Simulation summary

formula  symmetry  system  theory  remark  result
AsCaK  P4/nmm  -  DFT-r2SCAN  -  calculated widest DOS gap near the Fermi level EF 1.904 eV; calculated energy gap between occupied and unoccupied states 1.904 eV
AlC2HgNb4  Amm2  -  SOGGA  -  DOS within ~0.4 eV of EF 0.413 states/eV per atom
CoNi5Pt  R3m  -  OFR2  -  magnetization M 0.78 μB per atom
Ga6Hf6NiPd5  P-6  near configuration  PET-OMat-S (machine-learned potential)  -  pair interaction energy E_int (negative values indicate attraction) -0.067 eV
Sb2SnTe4  R-3m  arsenic atom occupying a tin lattice site, 1 of 4 replaced  r²SCAN+rVV10  -  cell parameter a 4.336 Å; cell length c 41.45 Å; mean dopant-site bond length (CN = 6) 2.992 Å; per-atom volume change ΔV/V0 -1.373 %
Ag6AlIn  R-3  -  MACE-MPA-0 (machine-learned potential)  -  shear modulus (VRH average) 16.10 GPa; Young's modulus (Voigt–Reuss–Hill average) 44.84 GPa; elastic modulus C11 98.66 GPa; elastic modulus C12 59.04 GPa; elastic modulus C13 51.45 GPa; elastic modulus C33 105.3 GPa
Na2ScSbSe4  P2/m  -  DFT-HSE06  -  calculated bandgap 1.82 eV
Au2GaMgY4  C2/m  -  DFT-PBEsol  -  cell parameter a 8.700 Å; cell parameter along the b axis 5.056 Å; cell length c 8.975 Å; calculated density 7.525 g/cm^3; ⟨dNN⟩ 3.008 Å; average distance between Mg and its 14 nearest neighbours 3.275 Å
Cu3Al  C2/m  -  vdW-DF3-opt1  -  calculated bandgap 0.00 eV
BaLa2Mn2O7  I4/mmm  neutral Ba-on-La antisite, 24-atom cell  DFT-PBEsol  -  DOS within ~0.4 eV of EF 0.143 states/eV per atom; spin polarisation near the Fermi level 37.81 %; net spin magnetization integrated over the cell 14.9 μ_B; maximum local spin moment 3.239 μ_B
half-Heusler BiPdYb  -  (110)-oriented surface, thickness t = 9.4 Å  BLYP  -  DOS within ~0.2 eV of EF 0.797 states/eV per atom
Sb4Te7Y  P-3m1  neutral hydrogen interstitial, supercell size: 36 atoms, reference: pure elements  MS0  doubtful: it includes the strain energy of another functional's geometry  formation enthalpy 0.09 eV
Ba7Bi3O2  I4/mmm  neutral oxygen vacancy defect, supercell size: 24 atoms, reference: pure elements  MACE-MPA-0 (machine-learned potential)  -  formation enthalpy 5.90 eV
GeNb3Si2Ti3  P-62m  (10-10)-oriented surface, thickness t = 11.8 Å  DFT-r2SCAN  -  ⟨dNN⟩ 2.592 Å; film thickness (nucleus to nucleus) 10.34 Å; shortest interatomic distance d_min 2.528 Å
C3Hf7N5Zr  P3m1  -  optB88-vdW  -  DOS within ~0.4 eV of EF 0.271 states/eV per atom
Cd2Ge2Sr  I4/mmm  aluminum atom occupying a germanium lattice site, 1 of 10 replaced  DFT-PBEsol  -  DOS within ~0.4 eV of EF 0.338 states/eV per atom